First-principles data

Within rVV10, a nanosheet of CdI2-type iron(II) iodide (number of layers: 2) is found to have a cleavage energy of 0.3 J/m2.

Within PBE+D3(BJ), a nanosheet of NbSTe (R3m) (number of layers: 3) is found to have a cleavage energy of 0.7 J/m2.